Within r²SCAN+rVV10, Co8 Pt3(100) (C2/m, no. 12) (3.9 Å thick) (remark: doubtful: it includes the strain energy of another functional's geometry) is found to have an E_surf of 2.68 J m⁻².